First-principles data

Rh3NiB2 (space group C2/m, #12), (1 0 0) face, 16.4 Å film by r²SCAN → calculated energy gap 0.0 eV